Simulation summary

DD-PBE0 on HSE06 geometries predicts that vanadium on the zirconium site in m-ZrO<sub>2</sub> (charge 0, spin 1/2, about C1 symmetry, nucleus: V with 6 O at 1.76 to 2.35 Å, part of the defect and with the most spin) (remark: transition-metal guests' couplings missed their lab check; the orbital term is left out, and may be large) has an isotropic ⁵¹V hyperfine coupling a of -125 MHz and an axial ⁵¹V hyperfine coupling b (A∥ = a + 2b) of -108 MHz. DD-PBE0 on HSE06 geometries predicts that fluorine on the carbon site neighboring vanadium on the silicon site in 4H-SiC [P6<sub>3</sub>mc, No. 186] (4H polytype, charge +1, spin 3/2, on the hexagonal site of C and the quasi-cubic site of Si, about C1 symmetry, nucleus: V with 3 C at 2.00 to 2.04 Å and 1 F at 2.05 Å, part of the defect and with the most spin) (remark: transition-metal guests' couplings missed their lab check; this charge is never the stable one; a state with opposed spins is lower; the ground state is unsure; the orbital term is left out, and may be large) has an isotropic ⁵¹V hyperfine coupling a of -38.9 MHz and an axial ⁵¹V hyperfine coupling b (A∥ = a + 2b) of 14.4 MHz. r2SCAN on HSE06 geometries gives vanadium (V, which isn't a vacancy) on Ga's site in beta-Ga2O3 [C2/m] (charge 0, spin 1, on the Ga site with 6 O at a mean 2.00 Å, about Cs symmetry, nucleus: V with 6 O at 1.95 to 2.09 Å, part of the defect and with the most spin) (remark: transition-metal guests' couplings missed their lab check; the orbital term is left out, and may be large) an isotropic ⁵¹V hyperfine coupling a of -98.5 MHz and an axial ⁵¹V hyperfine coupling b (A∥ = a + 2b) of 30.5 MHz.